{"compound": "Cu4In3AlO8", "space_group": "P2/m", "system": "at 6 GPa", "method": "DFT (r2SCAN)", "unit-cell edge length a [Å]": 5.471, "b [Å]": 3.124, "c lattice constant [Å]": 11.62, "mass density [g/cm³]": 6.374, "mean NN distance [Å]": 1.888, "shortest O nearest-neighbour distance [Å]": 1.823}
{"compound": "Cd2CuO3", "space_group": "Immm", "method": "DFT (PBEsol)", "unit-cell edge length a [Å]": 3.160, "b [Å]": 3.761, "c lattice constant [Å]": 12.13, "mass density [g/cm³]": 7.748, "mean NN distance [Å]": 2.033, "shortest Cu nearest-neighbour distance [Å]": 1.880}
{"compound": "NaKNiF4 (sodium potassium nickel fluoride)", "space_group": "I4mm", "system": "+2.4% biaxial strain in the (001) plane", "method": "DFT (PBEsol)", "unit-cell edge length a [Å]": 4.051, "c lattice constant [Å]": 12.19, "mass density [g/cm³]": 3.266, "mean NN distance [Å]": 2.103, "shortest Na nearest-neighbour distance [Å]": 2.372, "longest Na bond length in the first coordination shell [Å]": 2.872}
{"compound": "Ga7As6Sb", "space_group": "I-4m2", "method": "DFT (PBEsol)", "unit-cell edge length a [Å]": 4.056, "c lattice constant [Å]": 39.96, "mass density [g/cm³]": 5.351, "mean NN distance [Å]": 2.471}